Calculated properties

According to ωB97M-V//ωB97X-D3(BJ), the gas-phase dissociative ionization e⁻ + nHexNH2 → CH3CH2CH2CH2CH2 + CH2NH2⁺ + 2 e⁻ (parent molecule: hexylamine) has a thermodynamic energy threshold E_thr at 0 K of 9.68 eV.
According to B2GP-PLYP-D3(BJ)//ωB97X-D3(BJ), the gas-phase dissociative ionization e⁻ + ZnMe2(NCMe) → ZnMe(NCMe)⁺ + CH3 + 2 e⁻ (NCMe: acetonitrile) (remark: not checked against measurements) has a thermodynamic energy threshold E_thr at 0 K of 7.83 eV.
According to HSE06-D3(BJ)//r²SCAN+rVV10 with a ωB97M-V cluster correction, the reaction O-WCl4* + GeH4 → O-WHCl3* + GeH3Cl (ligand swap with a co-reactant; following O-H* + WCl5 → O-WCl4* + HCl; the grafted W is bonded to one O and one OH of the surface) on SiO2(101) surface (α-cristobalite) bearing 4.9 OH/nm² as single silanols (1.63 nm² surface cell) (remark: not checked against measurements) has a surface reaction barrier from the adsorbed reactant, E_act of 0.91 eV, an apparent barrier referenced to separated reactants of 0.59 eV and a reverse barrier height with respect to the products in their adsorbed state of 0.69 eV.
According to HSE06 + Boltzmann transport with a constant mean free path, Zr5Sb3Se (space group P63/mcm) (r2SCAN structure) (remark: the same calculation in r2SCAN missed its lab check) has an apparent Hall density at T = 295 K based on the magnitude of the average RH of 3.08 ×10²² cm⁻³ and a μH(295 K) per nm of mean free path of 0.969 cm2/V·s.
At the transition-state theory on r²SCAN+rVV10 level, the reaction Mo(CO)6 → Mo(CO)5* + CO* at a full inhibitor layer of pivalic acid (bound by tBuCOOH → C5H9O* + O* + ½ H2; 2.6 per nm²) on clean Mo(110) surface (1.54 nm² supercell, gas pressure 10 Pa) (remark: not checked against measurements; with estimated vibrations) shows a log10 A (s⁻¹), reaction from the adsorbed state, 250 °C of 9.0 and a log10 of the surface reaction rate constant relative to the adsorbed state, k in s⁻¹, T = 250 °C of -14.4.
At the HSE06 on r²SCAN geometries level, shear displacement of 1/3[-12-10] across the (10-10) slip plane in InN (space group P63mc, #186) (slip plane between atomic planes 2.05 Å apart, p = 2×10²⁰ cm⁻³) (remark: not checked against measurements; the cell has little or no gap) shows an unstable SFE with out-of-plane relaxation only of 1636 mJ/m².
At the a collision-limit estimate on r²SCAN-D4//PBE0-D3(BJ) level, the gas-phase reaction GaCl2(OH) → GaCl(OH) + Cl (remark: not checked against measurements) shows a log10 k∞ (s⁻¹), upper bound, 200 °C of -27.6, a log10 k∞ (s⁻¹), upper bound, 300 °C of -19.8 and a log10 k∞ (s⁻¹), upper bound, 400 °C of -14.4.
According to BEEF-vdW on rescaled rev-vdW-DF2 geometries, hydrogen ingress at the (110) face of copper (1.8 H atoms/nm², from the lowest-energy site within 2.15 Å below the surface to the lowest-energy site at a depth of 2.15–4.3 Å) has an overall barrier height excluding zero-point energy of 0.36 eV.
At the transition-state theory on rev-vdW-DF2//r²SCAN+rVV10 level, the reaction Ru(EtCp)2 → C14H17Ru* + H* (by C-H scission; Ru(EtCp)2 = bis(ethylcyclopentadienyl)ruthenium) at a full inhibitor layer of butanal (bound by butanal → C4H7O* + ½ H2; 6.1 per nm²), less one molecule per cell, on clean Co(0001) surface (1.47 nm² supercell, gas pressure 10 Pa) (remark: not checked against measurements; the reference layer relaxed to a lower form; with estimated vibrations) shows an activation energy for reaction out of the adsorbed state from the Arrhenius equation at 250 °C of 1.46 eV, a log10 of the surface reaction rate constant relative to the adsorbed state, k in s⁻¹, T = 250 °C of -0.9, a log10 of the rate constant of the reverse reaction in s⁻¹ at 250 °C of 9.8 and a log10 γ (γ = reaction probability per collision) at 250 °C of -16.3.
According to PBE0-D3(BJ), gaseous Cu(acac)2 (acac: acetylacetonato) has a Cu-O bond length (central atom to ligand) of 1.911 Å, an intrinsic atomic orbital charge on the central Cu of 1.28 e and a Bader partial charge on the Cu centre of 1.25 e.
At the r²SCAN+rVV10 level, hexafluoroacetylacetone (enol) adsorbed on amorphous Si2N2O with 1.7 NH2, 3.4 OH and 3.4 NH per nm² (molecular adsorption, coverage 0.85 nm⁻²) (remark: not checked against measurements; one small patch, and a learned potential made the glass; the surface is metastable, as it has a lower form; at best metastable, as a reacted form is lower in r2SCAN+rVV10) shows a ΔE_ads (negative means binding) of -0.86 eV.
At the PBEsol on r²SCAN geometries level, substitutional Zn on the In sublattice at an anti-phase boundary on (110) in InAs (space group F-43m, #216) (after in-plane rigid-body translation from the ideal configuration, in the -1 charge state) (remark: not checked against measurements) shows an E_seg at the site nearest the fault plane, negative for binding of 0.082 eV and a segregation energy at the lowest-energy site near the fault (negative = bound) of -0.018 eV.
At the PBEsol on r²SCAN geometries level, one impact of a neutral 6.8 eV Xe atom on clean Pt(111) surface (incidence angle 45° from the surface normal, impact parameters 1.61 and 1.20 Å to two top-layer Pt atoms, slab at 0 K, at peak force on the projectile) (remark: not checked against measurements; one trajectory, not a mean) shows a system potential energy measured from that of the unperturbed target and the free projectile of 1.22 eV.
According to DFT (r2SCAN), interstitial Ti in amorphous Ru70Ta30 (geometry-optimized from the largest cavities, site average) (remark: this method missed its lab check; a learned potential made the glass; some hops end in hardly any well; single hops understate the barrier to diffusion) has a minimum single-hop barrier of 1.64 eV.
According to HSE06+rVV10 on r²SCAN+rVV10 geometries, Pt single atom + V_S(top) + V_S(bottom), nearest pair, in free-standing 1T-HfS2 monolayer (remark: the same calculation in r2SCAN+rVV10 missed its lab check) has an E_bind at the most favourable binding site, free-atom reference, positive when bound of 7.23 eV, an energy at the penetration transition state, referenced to the free atom of -5.78 eV, an energy of the lowest-energy site referenced to the adatom on the pristine sheet of -2.74 eV and a ΔETS for passing through the sheet (ref. adatom on pristine sheet) of -1.29 eV.
According to HSE06 on r²SCAN geometries, an In atom (bonded to 6 O; 2.65 Å from the defect) at interstitial H (charge -1; as a hydroxyl; nearest metals In at 2.4 Å, In at 2.7 Å, In at 2.7 Å, In at 2.8 Å and In at 3.0 Å) in amorphous ternary oxide containing indium and gallium in a mole ratio of 1 to 2 (remark: such values missed their lab check, which had only other elements; a learned potential made the glass; it may ionize in a larger cell; metals trap two of the electrons, and in HSE06 such forms are almost never as stable as charge +1; includes a lasting rearrangement of the glass) has a ¹¹⁵In quadrupole coupling C_Q (eQV_zz/h) of -196 MHz.